First-principles data

[LAK] NbCr₄Mo₂ (space group R3̄m, #166), keeping the VCr₄Mo₂ lattice: average DOS within approximately ±0.2 eV of the Fermi level = 0.546 states/eV per atom
[SCAN+rVV10] Cs2Ca2AsSb (space group P4mm) (remark: doubtful: it includes the strain energy of another functional's geometry): formation enthalpy = -1.0 eV/atom
[DFT-LDA] CsCrSO₆ (space group P312, #149): largest on-site spin moment = 0.988 Bohr magnetons
[HSE06 hybrid DFT] Sn₃PbTe₄ (space group Pm3̄m, #221), at p = 6 GPa: volume = 29 A^3/atom
[r2SCAN meta-GGA] Pb₄SSe₂Te (space group Cmme, #67): median optical transition energy = 2.741 eV, energy relative to the I4̄m2 ordering = -5.100 meV atom⁻¹
[GGA-PBEsol] CuGaTi₂O₆ (space group R3, #146), -2.4% equibiaxial strain in (101̄0): total energy per atom referenced to zero strain = 10.92 meV atom⁻¹, mean in-plane stress σ_∥ (positive = tensile) = -7.096 GPa
[HSE06 hybrid DFT] Co2Ag2CuNi (space group C2/m): magnetic moment = 0.8 Bohr magnetons per atom
[GGA-PBEsol] Pb₃CGe₂ (space group P4̄m2, #115): volume = 27 A^3/atom